{"formula": "a-SiO2 slab with 4.1 surface OH per nm²", "case": "reaction AlHMe2 → AlC2H6* + H* (AlHMe2 = hydridodimethylaluminium) at a full inhibitor layer of (dimethylamino)trimethylsilane (bound by SiMe3(NMe2) + H* → SiC3H9* + C2H7N; 2.8 per nm²), less one molecule per cell,, 1.45 nm² cell", "xc": "HSE06-D3(BJ)//r2SCAN+rVV10", "remark": "not checked against measurements; one patch of a glass that a learned potential made; the slab has a lower form", "TS energy relative to separated reactants [eV]": -0.20, "activation barrier from the adsorbed state [eV]": 0.78, "ΔETS, inhibited minus uninhibited surface, each at its best site [eV]": 0.00, "ΔE, separated reactants → adsorbed products [eV]": -1.39}
{"formula": "a-HfO2 at 6.7 OH nm⁻² with surface-bound O-MoH(C5H5)2* from the Cp2MoH2 + O-H* step with H2 elimination", "case": "H2 adsorbed, 1.19 nm² cell", "xc": "HSE06-D3(BJ)//r2SCAN+rVV10", "remark": "not checked against measurements; one patch of a glass that a learned potential made; the reference surface relaxed to a lower form", "adsorption energy for molecular (undissociated) adsorption, negative if favorable [eV]": -0.15}
{"formula": "pristine (100) surface of TiN", "case": "reaction C2H5O* → C2H5* + O* at a full inhibitor layer of ethanol (bound by EtOH → C2H5O* + ½ H2; 6.7 per nm²), 1.78 nm² cell", "xc": "transition-state theory on r2SCAN+rVV10", "remark": "this method missed its lab check on layers' densities and losses; the product can fall back, so it assumes a further step that takes 1 s; the products may lie far above their lowest places; with estimated vibrations", "log10(r_net / s⁻¹) per site at 150 °C, competing reactions neglected": -9.0, "log10(r_net / s⁻¹) per site at 250 °C, competing reactions neglected": -5.6, "log10(r_net / s⁻¹) per site at 350 °C, competing reactions neglected": -4.6, "log10(r_net / s⁻¹) per site at 450 °C, competing reactions neglected": -3.9}
{"formula": "O-precovered Ru(0001) (θ = 0.25 ML, hcp hollows, 2×2 structure)", "case": "reaction HfCl4 → HfCl3* + Cl* at a full inhibitor layer of aniline (bound by aniline → C6H6N* + ½ H2; 4.0 per nm²), 1.76 nm² cell, gas at 10 Pa", "xc": "transition-state theory on rev-vdW-DF2//r2SCAN+rVV10", "remark": "not checked against measurements; an inhibitor lifts off the surface, over an unknown barrier; from a constrained structure, not a true saddle; includes a rearrangement of the surface; other bonds change too; the inhibitors move aside, over an unknown barrier; the product can fall back, so it assumes a further step that takes 1 s; the top may be a constrained point on the way into the layer; with estimated vibrations", "log10(r_net / s⁻¹) per site at 150 °C, competing reactions neglected": -8.8, "log10(r_net / s⁻¹) per site at 250 °C, competing reactions neglected": -8.5, "log10(r_net / s⁻¹) per site at 350 °C, competing reactions neglected": -9.2}
{"formula": "bare copper(111)", "case": "reaction C2H5S* → C2H5* + S* at a full inhibitor layer of ethanethiol (bound by EtSH → C2H5S* + ½ H2; 6.1 per nm²), 1.48 nm² cell", "xc": "transition-state theory on r2SCAN+rVV10", "remark": "this method missed its lab check on layers' densities and losses; a higher saddle may lie on the way; a lower path may exist; a surface atom is also pulled from its site; the product can fall back, so it assumes a further step that takes 1 s; the products may lie far above their lowest places; with estimated vibrations", "log10(r_net / s⁻¹) per site at 150 °C, competing reactions neglected": -7.5, "log10(r_net / s⁻¹) per site at 250 °C, competing reactions neglected": -6.1, "log10(r_net / s⁻¹) per site at 350 °C, competing reactions neglected": -5.2, "log10(r_net / s⁻¹) per site at 450 °C, competing reactions neglected": -4.5}
{"formula": "bare W(110)", "case": "reaction [C7H17NO2Si]H* + Hf(NMe2)4 → [C7H17NO2Si]Hf(NMe2)3* + HNMe2 (Hf(NMe2)4 = tetrakis(dimethylamido)hafnium) at a full inhibitor layer of (3-aminopropyl)triethoxysilane (bound by APTES → SiC7H18NO2* + C2H5O*; 1.3 per nm²), 1.48 nm² cell", "xc": "optB88-vdW//r2SCAN+rVV10", "remark": "not checked against measurements; the reference layer relaxed to a lower form", "TS energy relative to separated reactants [eV]": -0.06, "ΔE, separated reactants → adsorbed products [eV]": -0.69, "ΔEr for non-interacting reactants going to non-interacting products [eV]": 0.02}
{"formula": "β-Si3N4(0001) with a mixed termination of Si-H at 6.0 nm⁻² and NH at 6.0 nm⁻²", "case": "reaction Si-H* + HfCp(NMe2)3 → Si-Hf(C5H5)(NMe2)2* + HNMe2 (HfCp(NMe2)3 = (cyclopentadienyl)tris(dimethylamido)hafnium), 1.50 nm² cell", "xc": "r2SCAN+rVV10", "remark": "not checked against measurements", "ΔEr for non-interacting reactants going to non-interacting products [eV]": 0.88}